r2SCAN+rVV10 gives Zr3N3ICl3 (C2/m) a density of 4.08 g/cm³, an energy above competing phases of 34 meV/atom and a cohesive energy of 5.71 eV/atom.
PBEsol+DMFT at 600 K gives AlCrV2O6 (aluminum chromium vanadium oxide) (R3) (double counting: following, kelvin: 600) a magnetic ions' share of the states at the poorer edge of that gap of 75 %.
DFT (PBE) predicts that RbLaC2O6 (Pmc21) has a volume of 15 Å³ per atom.
HSE06 hybrid DFT gives CsMnCrTe2 (cesium manganese chromium telluride) (I-4m2) a calculated band gap of 1.5 eV.